{"compound": "CsScTe2", "space_group": "Ama2", "method": "PET-OMAD-S (machine-learned potential)", "shear modulus (Hill average) [GPa]": 2.51, "Young's modulus (Hill average) [GPa]": 6.74, "Poisson's ratio (Hill average)": 0.341, "longitudinal speed of sound in a polycrystal [km/s]": 1.666, "transverse speed of sound in a polycrystal [km/s]": 0.819, "elastic Debye temperature [K]": 75.34}
{"compound": "ordered In0.8Ga0.2As", "space_group": "I-4, No. 82", "system": "on the lattice of In4GaP5", "method": "PET-OMat-S (machine-learned potential)", "shear modulus (Hill average) [GPa]": 24.61, "Young's modulus (Hill average) [GPa]": 67.41, "elastic constant C11 [GPa]": 113.0, "elastic constant C12 [GPa]": 69.58, "elastic constant C13 [GPa]": 76.11, "elastic constant C33 [GPa]": 105.4}
{"compound": "tetragonal germanium disulfide", "space_group": "I-42d, No. 122", "method": "SOGGA", "shear modulus (Hill average) [GPa]": 14.47, "Young's modulus (Hill average) [GPa]": 35.57, "elastic constant C11 [GPa]": 42.91, "elastic constant C12 [GPa]": -2.14, "elastic constant C13 [GPa]": 23.94, "experiment": "GeS2 (amorphous): shear modulus 8.9 GPa, Young's modulus 20 GPa"}
{"compound": "Ba2CaWO6 (barium calcium tungstate)", "space_group": "Fm-3m, No. 225", "method": "DFT-PBEsol", "shear modulus (Hill average) [GPa]": 67.26, "Young's modulus (Hill average) [GPa]": 171.0, "elastic constant C11 [GPa]": 250.7, "elastic constant C12 [GPa]": 61.72, "elastic constant C44 [GPa]": 53.43}
{"compound": "ZnK2Se2", "space_group": "Ibam, No. 72", "method": "DFT-r2SCAN", "shear modulus (Hill average) [GPa]": 11.48, "Young's modulus (Hill average) [GPa]": 29.77, "Poisson's ratio (Hill average)": 0.297, "longitudinal speed of sound in a polycrystal [km/s]": 3.417, "transverse speed of sound in a polycrystal [km/s]": 1.836}
{"compound": "Al2AuIn3Sb6", "space_group": "Pmm2, No. 25", "method": "PET-MAD-S 1.6 (machine-learned potential)", "shear modulus (Hill average) [GPa]": 15.51, "Young's modulus (Hill average) [GPa]": 42.05, "Poisson's ratio (Hill average)": 0.355, "longitudinal speed of sound in a polycrystal [km/s]": 3.473, "transverse speed of sound in a polycrystal [km/s]": 1.646, "elastic Debye temperature [K]": 173.6}
{"compound": "Cu6NbTi2", "space_group": "P6/mmm, No. 191", "method": "PET-MAD-S 1.6 (machine-learned potential)", "shear modulus (Hill average) [GPa]": 43.09, "Young's modulus (Hill average) [GPa]": 116.6, "elastic constant C11 [GPa]": 240.1, "elastic constant C12 [GPa]": 95.21, "elastic constant C13 [GPa]": 70.63, "elastic constant C33 [GPa]": 235.1}
{"compound": "TiMnFe4", "space_group": "F-43m", "method": "SevenNet-0 (machine-learned potential)", "shear modulus (Hill average) [GPa]": 54.62, "Young's modulus (Hill average) [GPa]": 139.8, "elastic constant C11 [GPa]": 161.1, "elastic constant C12 [GPa]": 77.76, "elastic constant C44 [GPa]": 65.45, "Poisson's ratio (Hill average)": 0.279}